Calculated properties

Within r2SCAN+D3(BJ)-ATM, a Nb-for-Zr substitution in tetragonal ordered Ba₀.₅Sr₀.₅ZrO₃ (No. 121) (1 of 8 replaced) (remark: doubtful: the moment doesn't fit the electron count, so bands are partly filled on this k-mesh) is found to have a net spin magnetisation per cell of 0.630 μ_B and a maximum site-projected spin moment of 0.215 μ_B.

Within LDA, a N-for-O substitution (1-fold site) in orthorhombic magnesium metavanadate (No. 38) (1 of 24 replaced) is found to have a net spin magnetisation per cell of 1 μ_B and a maximum site-projected spin moment of 0.796 μ_B.

A Pb-for-Al substitution (site 2 of 2) in monoclinic In₃Al₂NAs₄ (No. 8) (1 of 6 replaced) was studied in PBEsol (remark: doubtful), where its net spin magnetisation per cell equals 0.328 μ_B and its maximum site-projected spin moment equals 0.033 μ_B.

Within PBE+D3(BJ), a Hg-for-Ga substitution (site 2 of 4) in trigonal ordered GaTe₀.₂₅Se₀.₇₅ (No. 156) (1 of 16 replaced) (remark: doubtful: the moment doesn't fit the electron count, so bands are partly filled on this k-mesh) is found to have a net spin magnetisation per cell of 0.551 μ_B and a maximum site-projected spin moment of 0.081 μ_B.

Within PBE+D3, the neutral Sn vacancy (site 1 of 2) in rhombohedral lithium aluminum tin oxide LiAlSn₂O₆ (No. 146) (40-site supercell) is found to have a net spin magnetisation per cell of 4 μ_B and a maximum site-projected spin moment of 0.667 μ_B.

An As-for-S substitution (next to 1 Cd and 3 Zn) in trigonal Cd₄Zn₂S₃Se₃ (No. 156) (1 of 9 replaced) was studied in r²SCAN (remark: doubtful: the moment doesn't fit the electron count, so bands are partly filled on this k-mesh), where its net spin magnetisation per cell equals 0.563 μ_B and its maximum site-projected spin moment equals 0.140 μ_B.

Within r²SCAN, a Sn-for-As substitution (site 1 of 4) in monoclinic ordered In₀.₆Al₀.₄P₀.₂As₀.₈ (No. 8) (1 of 12 replaced) (remark: doubtful: the moment doesn't fit the electron count, so bands are partly filled on this k-mesh) is found to have a net spin magnetisation per cell of 0.557 μ_B and a maximum site-projected spin moment of 0.098 μ_B.

Within PBE+D3(BJ), an As-for-S substitution (site 4 of 5) in trigonal Hf₂ZrS₅Se (No. 156) (1 of 20 replaced) (remark: doubtful) is found to have a net spin magnetisation per cell of 0.077 μ_B and a maximum site-projected spin moment of 0.012 μ_B.

Within PBEsol, Cd substituting for Cu in LiCuBr2 (Pmn21) (25% Cd) (remark: doubtful) is found to have a net spin magnetisation per cell of 0.439 μ_B and a maximum site-projected spin moment of 0.117 μ_B.

Within LDA+U, Fe substituting for Zn (site 2 of 5) in CdZn5O6 (P3m1) (1 in 20) (remark: doubtful: the moment doesn't fit the electron count, so bands are partly filled on this k-mesh) is found to have a net spin magnetisation per cell of 4.875 μ_B and a maximum site-projected spin moment of 4.084 μ_B.

Within PBEsol, a Ge-for-Sb substitution in rhombohedral potassium sodium copper antimonide KNa₄CuSb₂ (No. 166) (1 of 8 replaced) (remark: doubtful) is found to have a net spin magnetisation per cell of 0.259 μ_B and a maximum site-projected spin moment of 0.047 μ_B.

A Bi-for-Ge substitution (site 1 of 2) in tetragonal ordered Sn₀.₂₅Ge₀.₇₅Se₂ (No. 81) (1 of 6 replaced) was studied in PBEsol (remark: doubtful), where its net spin magnetisation per cell equals 0.333 μ_B and its maximum site-projected spin moment equals 0.048 μ_B.

A S-for-I substitution in orthorhombic antimony selenoiodide (No. 62) (1 of 8 replaced) was studied in PBE+D3(BJ), where its net spin magnetisation per cell equals 0.988 μ_B and its maximum site-projected spin moment equals 0.149 μ_B.

Within r2SCAN+rVV10, V substituting for Zr in Ba2HfZrO6 (Fm-3m) (25% V) is found to have a net spin magnetisation per cell of 1.009 μ_B and a maximum site-projected spin moment of 0.968 μ_B.

Bi substituting for Se in Sn2S3Se (Pmc21) (1 in 4) was studied in LDA (remark: doubtful), where its net spin magnetisation per cell equals 0.054 μ_B and its maximum site-projected spin moment equals 0.009 μ_B.

Within r2SCAN+D3(BJ), the neutral Sb vacancy (3-fold site) in monoclinic ordered BiSbS₁.₅Te₁.₅ (No. 8) (30-site supercell) is found to have a net spin magnetisation per cell of 0.911 μ_B and a maximum site-projected spin moment of 0.115 μ_B.